{"compound": "monoclinic ZrO2", "space_group": "#14", "system": "F substituting for O complexed with La substituting for Zr, in its lowest form at each charge", "method": "hybrid DFT (HSE06)", "remark": "not checked against measurements", "relaxation volume ΔV_rel of the 0 charge state [Å^3]": 14.3, "slope of the defect formation energy versus biaxial strain in the (001) plane (tensile positive) for charge state 0 [meV/%]": -247, "strain derivative of the defect formation energy under uniaxial tension along [100], charge state 0 [meV/%]": -92}
{"compound": "4H-SiC", "system": "As substituting for Si complexed with N substituting for C, in its lowest form at each charge", "method": "DD-r2SCAN", "remark": "not checked against measurements", "relaxation volume ΔV_rel of the 0 charge state [Å^3]": 5.4, "slope of the defect formation energy versus biaxial strain in the (001) plane (tensile positive) for charge state 0 [meV/%]": -203, "strain sensitivity of the defect formation energy under [100] uniaxial tensile stress, signed minimum over orientations (q = 0) [meV/%]": -135, "rate of change of the formation energy with uniaxial-stress tensile strain along [100], q = 0, highest value over orientations [meV/%]": 27}
{"compound": "tetragonal rutile SnO2", "system": "Mo substituting for Sn, in its lowest form at each charge", "method": "hybrid DFT (HSE06)", "remark": "not checked against measurements", "relaxation volume (charge state +2, electron reservoir at the VBM) [Å^3]": -4.4, "defect relaxation volume in charge state +2 at EF = E_CBM [Å^3]": 13.3, "dΔE_f/dε for (001) in-plane biaxial strain (positive in tension), q = +2, εF = 0 at the VBM [meV/%]": 57, "∂E_form/∂ε for [100] uniaxial loading with free lateral relaxation, tensile strain positive, charge +2, Fermi energy at the VBM [meV/%]": 12}
{"compound": "theta-Al2O3", "system": "Ar interstitial, in the lowest form on its migration path", "method": "hybrid DFT (HSE06)", "remark": "not checked against measurements", "relaxation volume ΔV_rel of the 0 charge state [Å^3]": 18.4}
{"compound": "zinc-blende GaAs", "space_group": "#216", "system": "Y substituting for Ga, in its lowest form at each charge", "method": "hybrid DFT (HSE06)", "relaxation volume ΔV_rel of the 0 charge state [Å^3]": 20.9, "slope of the defect formation energy versus biaxial strain in the (001) plane (tensile positive) for charge state 0 [meV/%]": -108, "strain derivative of the defect formation energy under uniaxial tension along [110], charge state 0 [meV/%]": -53}
{"compound": "zinc-blende InP", "system": "Si substituting for In complexed with an In-site vacancy, in its lowest form at each charge", "method": "DFT (r2SCAN)", "relaxation volume (charge state -2, electron reservoir at the VBM) [Å^3]": -37.5, "defect relaxation volume in charge state -2 at EF = E_CBM [Å^3]": -64.8, "(dE_f/dε_∥)_min over orientations, (001) biaxial strain, tension positive, q = -2, EF = E_VBM [meV/%]": 117, "upper bound over defect orientations of the formation energy change per unit tensile biaxial strain in the (001) plane, charge -2, Fermi level at VBM [meV/%]": 159, "strain derivative of the defect formation energy for uniaxial stress along [110] (tensile strain positive), charge state -2, EF at the VBM, minimum over defect orientations [meV/%]": 45, "strain coefficient of the formation energy (tension positive) for uniaxial loading along [110] with free lateral relaxation, most positive over orientations, charge -2, Fermi level at EV [meV/%]": 79}
{"compound": "diamond cubic Si", "space_group": "Fd-3m", "system": "N on Si's site next to Se on Si's site, in its lowest form at each charge", "method": "DFT (r2SCAN)", "relaxation volume (charge state +1, electron reservoir at the VBM) [Å^3]": -16.2, "defect relaxation volume in charge state +1 at EF = E_CBM [Å^3]": -19.0, "dΔE_f/dε for (001) in-plane biaxial strain (positive in tension), q = +1, εF = 0 at the VBM [meV/%]": 124, "strain derivative of the defect formation energy for uniaxial stress along [110] (tensile strain positive), charge state +1, EF at the VBM, minimum over defect orientations [meV/%]": -26, "strain coefficient of the formation energy (tension positive) for uniaxial loading along [110] with free lateral relaxation, most positive over orientations, charge +1, Fermi level at EV [meV/%]": 142}